Computed values

indium monoselenide (Pnnm, No. 58) / PBEsol+D3(BJ) / hole mass (harmonic mean over directions) 0.431 m_e; vs experimental value: InSe (γ, R3m): hole mass = 0.17 m_e (along c, photoluminescence)
Pd$_4$Ag$_2$AlGa (Pmmm, No. 47), (1+1) SL / r2SCAN / mean distance from Al to its 12 nearest neighbours 2.690 Å
Zr2Ge (I4/mcm) / BLYP / density of states within about 0.4 eV of the Fermi level 0.601 states/eV per atom
Zr$_4$RhAg (Cmmm, No. 65) / PBEsol+DMFT / largest lasting moment of a d shell in the paramagnet 0.066 μB / largest instantaneous moment of a d shell 1.221 μB / mass enhancement of the quasiparticles 1.023
Sr$_2$La$_2$CoRh (C2/m, No. 12), (2+2) SL / BEEF-vdW / density of states within about 0.4 eV of the Fermi level 1.033 states/eV per atom
MnFeCo$_6$Ga$_4$ (Cmmm, No. 65), (2+2) SL / r2SCAN (remark: doubtful: it includes the strain energy of another functional's geometry) / formation energy -0.2 eV per atom
Ti$_2$Ta$_2$Ru$_2$Co$_3$Ni$_3$ (R3m, No. 160), (2+2) SL / r2SCAN / formation energy -0.2 eV per atom
tetragonal Mn4FeCoGe2 (P-4m2, #115), 1 + 1 superlattice / MACE-MPA-0 (machine-learned potential) / shear modulus (Hill average) 78.91 GPa / Young's modulus (Hill average) 198.8 GPa / Poisson's ratio (Hill average) 0.260 / longitudinal speed of sound in a polycrystal 5.383 km/s / transverse speed of sound in a polycrystal 3.067 km/s / elastic Debye temperature 444.9 K
Mg3Cd3Se2Te4 (Cm) / HSE06 / formation energy -0.9 eV per atom
AgLaPdPtAl$_2$ (P2/m, No. 10), (1+1) SL / HSE06 / computed band gap 0.0 eV
Cu$_3$Ni$_3$Li$_2$ (R$\bar{3}$m, No. 166), (2+2) SL / MACE-MPA-0 (machine-learned potential) / formation energy 0.0 eV per atom
VSe2H, sheet, two layers, parallel, Se over V / r2SCAN+D3(BJ) / computed band gap 1.2 eV
YSeS (Pmmm, No. 47), (1+1) SL / HSEsol / computed band gap 0.9 eV
Sc$_2$CuAl$_3$ (P3m1, No. 156) / revTPSS / density of states within about 0.4 eV of the Fermi level 0.580 states/eV per atom
CoInSn (P4/mbm, No. 127), (1+1) SL / PBEsol / density of states within about 0.4 eV of the Fermi level 0.744 states/eV per atom / shear modulus (Hill average) 52.39 GPa / Young's modulus (Hill average) 133.0 GPa / Poisson's ratio (Hill average) 0.270 / longitudinal speed of sound in a polycrystal 4.283 km/s / transverse speed of sound in a polycrystal 2.406 km/s
LiBaCaCuO$_4$ (Pmm2, No. 25), (2+2) SL / HSE06 / computed band gap 1.8 eV
TiNbCo$_4$ (Pmma, No. 51), (2+2) SL / vdW-DF-cx / density of states within about 0.4 eV of the Fermi level 1.562 states/eV per atom / spin polarisation near the Fermi level -10.93 % / largest spin moment on one atom 0.469 μB
NbVReMoB4 (Amm2), 2 + 2 superlattice / r2SCAN / density of states within about 0.4 eV of the Fermi level 0.411 states/eV per atom
LiLuPdGe (F$\bar{4}$3m, No. 216) / PBEsol / birefringence (extraordinary less ordinary index) 0.000
MgZnC (P4/mmm, No. 123), (2+2) SL / HSE06 / formation energy 0.4 eV per atom
TiPtPdAu (I$\bar{4}$m2, No. 119) / EAM (force field) / bulk modulus 172 GPa
VMnCr (Cmme, No. 67), (2+2) SL / PET-OMat-S (machine-learned potential) / shear modulus (Hill average) 102.8 GPa / Young's modulus (Hill average) 263.9 GPa / Poisson's ratio (Hill average) 0.284 / longitudinal speed of sound in a polycrystal 6.781 km/s / transverse speed of sound in a polycrystal 3.724 km/s / elastic Debye temperature 543.0 K
cobalt monosilicide (Pmmn, No. 59) / PET-OMat-S (machine-learned potential) / volume 11 Å³ per atom
RhLiZnGa (Pm, No. 6), (1+1) SL / r2SCAN / density of states within about 0.4 eV of the Fermi level 0.279 states/eV per atom